Simulation summary

* NaP15 (P-1), (1-10) surface, ending in half a plane of P over 2 P, 2 P, P, half a plane of P and 2 P, from the bulk band edges: r²SCAN+rVV10 electron affinity 4.38 eV